PaAlO4 in No. 88, Si substituting for Al (Si(Al)) | the study of a defect in HSE06 (on r2SCAN's structures) | HSE06 donor transition level of the dopant below the conduction-band minimum: 0.45 eV | HSE06 energy separation between the deepest defect level and the nearest band edge: 0.45 eV